DFT results

Compound, Case, Theory, Remark, Barrier to hop into a neighbouring Ta vacancy [eV]
Ta-site Bi in amorphous Ta₅₀N₃₂O₁₈, mean value over the sites sampled, RPBE on r2SCAN geometries, not checked against measurements; a learned potential made the glass; some hops end in hardly any well; only 2 sites gave a value; sites were chosen for an easy hop of the host's atom, 0.85
Ta-site Be in amorphous Ta₅₀N₃₂O₁₈, mean value over the sites sampled, RPBE on r2SCAN geometries, not checked against measurements; a learned potential made the glass; some hops end in hardly any well; some hops don't start from their lowest state; sites were chosen for an easy hop of the host's atom, 0.50